First-principles data

NO adsorbed on Ir(111) precovered with 2.5 Me-amd per nm², 1.61 nm² cell, Me-amd: N,N'-dimethylacetamidinate; RPBE//rev-vdW-DF2 (remark: the same calculation in rev-vdW-DF2 missed its lab check on clean surfaces; the clean surface's cell may differ in width); change in adsorption energy relative to the clean surface (positive = weaker binding) -0.25 eV
COOH adsorbed on Rh(111) precovered with 1.3 acac per nm², 1.57 nm² cell, acac: acetylacetonate; optB88-vdW//rev-vdW-DF2 (remark: the same calculation in rev-vdW-DF2 missed its lab check on clean surfaces; the clean surface's cell may differ in width); change in adsorption energy relative to the clean surface (positive = weaker binding) -0.25 eV
Si2H6 adsorbed on the Si-terminated TaSi2(10-12) surface pre-covered by 7.9 Br nm⁻², periodic surface cell of 1.53 square nanometres; optB88-vdW//rev-vdW-DF2 (remark: the same calculation in rev-vdW-DF2 missed its lab check on clean surfaces; the surface itself rearranges; it may split as it lands; an adsorbate has partly split; the layer has a lower arrangement that the search missed; may include a further rebuilding of the surface; it binds differently on the clean surface); change in adsorption energy relative to the clean surface (positive = weaker binding) 0.76 eV
CH3CH2O adsorbed on Ru(0001) precovered with 3.1 Me-amd per nm², 1.59 nm² cell, Me-amd: N,N'-dimethylacetamidinate; rev-vdW-DF2 (remark: this method missed its lab check on clean surfaces; the clean surface's cell may differ in width); change in adsorption energy relative to the clean surface (positive = weaker binding) 0.88 eV